When tetragonal LuSbO4 in I41/amd (fixed LuVO4 cell) is calculated with HSE, the bulk modulus B0 is 214 GPa.
When tetragonal Fe2Co5Ni in I4/mmm is calculated with EAM (force field), the bulk modulus B0 is 161 GPa.
We ran GGA-PBEsol on face-centered cubic Ti and found that its bulk modulus B0 is 115 GPa. Experiment gives Ti (P63/mmc) a bulk modulus of 105.1 GPa (isothermal).
We ran GGA-PBEsol on trigonal Y2Pt3PdCd2 in P3m1 and found that its bulk modulus B0 is 129 GPa.
When orthorhombic Sc4GeSe3 in Cmmm is calculated with HSE, the bulk modulus B0 is 85 GPa.
We ran PET-OMAD-S (machine-learned potential) on tetragonal VGe2 in I4/mmm and found that its bulk modulus B0 is 139 GPa.
When tetragonal MgPd5Sn in P4/mmm is calculated with GGA-PBEsol, the bulk modulus B0 is 143 GPa.
We ran HSE on tetragonal Ni2CuSn in P4/mmm and found that its bulk modulus B0 is 158 GPa.